- AgHg2PO4 [Pbam]: r2SCAN electric field gradient V_zz at Hg -31.6 ×10²¹ V/m², η of the EFG at Hg 0.12, abs(C_Q) for Hg 296 MHz, frequency of the uppermost Hg NQR line 148 MHz
- KHgScBr6 [P-31c]: r²SCAN+rVV10 electric field gradient V_zz at Hg 0.95 ×10²¹ V/m², η of the EFG at Hg 0.00
- Pd6PtBi [P4/mmm]: r2SCAN electric field gradient V_zz at Pt -0.40 ×10²¹ V/m², η of the EFG at Pt 0.00
- Ca2IrCu3Sn4 [P-4m2]: r2SCAN electric field gradient V_zz at Ir -6.30 ×10²¹ V/m², η of the EFG at Ir 0.00
- Ni2PdPt [Cmmm]: r2SCAN electric field gradient V_zz at Pd 0.92 ×10²¹ V/m²
- Ti4IrAl [C2/m]: r2SCAN electric field gradient V_zz at Ir 12.8 ×10²¹ V/m², η of the EFG at Ir 0.90, abs(C_Q) for Ir 252 MHz, frequency of the uppermost Ir NQR line 142 MHz
- DyAuGe [P6_3mc]: r2SCAN electric field gradient V_zz at Au 18.3 ×10²¹ V/m², η of the EFG at Au 0.00, abs(C_Q) for Au 242 MHz, frequency of the uppermost Au NQR line 121 MHz
- iridarsenite (IrAs2) [P21/c]: r2SCAN electric field gradient V_zz at Ir 17.4 ×10²¹ V/m², η of the EFG at Ir 0.65, abs(C_Q) for Ir 343 MHz, frequency of the uppermost Ir NQR line 183 MHz
- CsKIrF6 [P312]: r2SCAN electric field gradient V_zz at Ir 45.7 ×10²¹ V/m², η of the EFG at Ir 0.00, abs(C_Q) for Ir 901 MHz, frequency of the uppermost Ir NQR line 450 MHz
- K2HgSn [Cmcm]: r2SCAN electric field gradient V_zz at Hg -59.6 ×10²¹ V/m², η of the EFG at Hg 0.28
- ZnAu2I4 [I-42m]: r²SCAN+rVV10 electric field gradient V_zz at Au -1.23 ×10²¹ V/m², η of the EFG at Au 0.00, abs(C_Q) for Au 16.2 MHz, frequency of the uppermost Au NQR line 8.11 MHz
- La2Au2Zn15 [R-3m]: r2SCAN electric field gradient V_zz at Au 2.37 ×10²¹ V/m², η of the EFG at Au 0.00
- KMgAuSe2 [Cmme]: r²SCAN+rVV10 electric field gradient V_zz at Au -48.0 ×10²¹ V/m², η of the EFG at Au 0.51, abs(C_Q) for Au 635 MHz, frequency of the uppermost Au NQR line 331 MHz
- Ba2CuOsO6 [I4/mmm]: r²SCAN+U electric field gradient V_zz at Os -10.8 ×10²¹ V/m², η of the EFG at Os 0.00, abs(C_Q) for Os 225 MHz, frequency of the uppermost Os NQR line 112 MHz
- AgAu5Bi [P4/mmm]: r2SCAN electric field gradient V_zz at Ag -0.04 ×10²¹ V/m²
- VPtAl2 [P4/mmm]: r2SCAN electric field gradient V_zz at Pt 24.1 ×10²¹ V/m², η of the EFG at Pt 0.00